Computed values

When Si substituting for N (Si<sub>N</sub>) (site 4 of 5) in ordered Sc<sub>0.2</sub>Al<sub>0.8</sub>N [Cm, #8] (1/15 substitution) is calculated with HSE06, the calculated E<sub>gap</sub> (HOMO-LUMO) is 1.209 eV, the net spin magnetic moment per cell is 1 Bohr magnetons and the largest atomic spin magnetic moment is 0.275 Bohr magnetons.